Computed values

| crystal | symmetry | case | functional | remark | result |
|---|---|---|---|---|---|
| CsIOF4 | Pnma | conduction electrons | HSE06 with spin–orbit coupling | The electrons are so heavy that they may hop rather than move in bands, which the calculation assumes | Seebeck coefficient at 300 K (doping 1e+18 per cm³) -711 μV/K; Seebeck coefficient at 300 K (doping 1e+19 per cm³) -512 μV/K; Seebeck coefficient at 300 K (doping 1e+20 per cm³) -314 μV/K; Seebeck coefficient at 300 K (doping 1e+21 per cm³) -120 μV/K |
| Cu2Ge3O8 | C2/m | - | r2SCAN | - | highest phonon frequency 750 cm-1; mean phonon frequency 400 cm-1; Debye temperature of the mean phonon frequency 768 K; widest phonon gap 0 cm-1; zero point energy 74.5 meV/atom; isochoric specific heat at 298 K 0.496 J/(g K) |
| Cd2As3I | C2/c | - | r2SCAN with spin–orbit coupling | The undoped crystal's own electrons and holes change the coefficient by 10 μV/K or more up to 10¹⁸ per cm³ at 900 K, and the second set's often at heavier doping and lower temperature too. Those values hang on the gap, and on giving electrons and holes the same relaxation time. r2SCAN usually makes a gap too narrow. HSE06 gives these bands a gap of 1.44 eV | undoped Seebeck coefficient (best conducting, 600 K) -497 μV/K; undoped Seebeck coefficient (best conducting, 900 K) -360 μV/K; undoped Seebeck coefficient (second, 600 K) -756 μV/K; undoped Seebeck coefficient (second, 900 K) -558 μV/K; undoped Seebeck coefficient (third, 600 K) -178 μV/K; undoped Seebeck coefficient (third, 900 K) -226 μV/K |
| Sr(SCN)2 | C2/c | - | r2SCAN | - | vibrational free energy (50 K) 84 meV/atom; vibrational free energy (100 K) 81 meV/atom; vibrational free energy (200 K) 66 meV/atom; vibrational free energy (298 K) 43 meV/atom; vibrational free energy (600 K) -63 meV/atom; vibrational free energy (1000 K) -255 meV/atom |
| YScOSe2 | P4/nmm | at T = 300 K | r2SCAN | - | lattice thermal conductivity 6.3 W/(m K); isotopically pure lattice thermal conductivity 6.5 W/(m K); lattice thermal conductivity in 100 nm grains 4.9 W/(m K); lattice thermal diffusivity 3.5 mm²/s; isochoric heat capacity 1.79 MJ/(m³ K); heat capacity weighted anharmonic linewidth percent of frequency 1.6 |
| Mg2Rh5GeB2 | P4/mbm | conduction electrons | r2SCAN with spin–orbit coupling | The undoped crystal's own electrons and holes change the coefficient by 10 μV/K or more up to 10²¹ per cm³ at 300 K, up to 10²¹ at 600 K and up to 10²¹ at 900 K, and the second set's often at heavier doping and lower temperature too. Those values, of which some even have their sign reversed, hang on the overlap, and on giving electrons and holes the same relaxation time. r2SCAN can close a real gap | Seebeck coefficient at 900 K (doping 1e+18 per cm³) 28 μV/K; Seebeck coefficient at 900 K (doping 1e+19 per cm³) 28 μV/K; Seebeck coefficient at 900 K (doping 1e+20 per cm³) 27 μV/K; Seebeck coefficient at 900 K (doping 1e+21 per cm³) 18 μV/K |
| RhTeCl | C2/m | conduction electrons | HSE06 with spin–orbit coupling | - | Seebeck coefficient at 600 K (doping 1e+18 per cm³) -693 μV/K; Seebeck coefficient at 600 K (doping 1e+19 per cm³) -495 μV/K; Seebeck coefficient at 600 K (doping 1e+20 per cm³) -301 μV/K; Seebeck coefficient at 600 K (doping 1e+21 per cm³) -132 μV/K |
| YScO2Te | P21/m | - | r2SCAN | - | highest phonon frequency 610 cm-1; highest longitudinal phonon frequency at gamma 603 cm-1; mean phonon frequency 276 cm-1; Debye temperature of the mean phonon frequency 530 K; widest phonon gap 0 cm-1; zero point energy 51.3 meV/atom |